Formula; Symmetry; Functional; Plasma frequency [eV]; Rms Fermi velocity [×10⁵ m/s]; Resistivity times mean free path [×10⁻¹⁶ Ω m²]; Lowest plasma frequency [eV]; Highest plasma frequency [eV]; Resistivity times mean free path along best axis [×10⁻¹⁶ Ω m²]
monoclinic Ga3Nb7; C2/m, No. 12; r²SCAN; 2.83; 2.92; 19.7; 2.58; 2.96; 18.3
orthorhombic PdHoGe; Imm2, No. 44; r²SCAN; 3.02; 4.24; 27.0; 2.09; 3.94; 14.8
Sc5ZrZn4; P4/mmm; r²SCAN; 3.30; 3.12; 15.2; 1.99; 3.79; 11.9
monoclinic Sn2In2Ag3; C2/m, No. 12; r²SCAN; 5.60; 9.31; 16.0; 5.30; 5.88; 14.4
tetragonal ordered Mg0.8Zn0.2Pt; P4/mmm, No. 123; r²SCAN; 6.86; 11.7; 13.1; 6.70; 6.94; 13.0
monoclinic Zn2Au5Cu2; C2/m, No. 12; r²SCAN; 6.84; 10.2; 11.3; 6.20; 7.51; 9.79
tetragonal ZnRh5; P4/mmm, No. 123; r²SCAN; 6.35; 4.08; 5.32; 5.17; 6.86; 4.50
tetragonal RuNi15Fe4; P4/mmm, No. 123; r²SCAN; 5.31; 4.18; 10.0; 5.03; 5.44; 9.35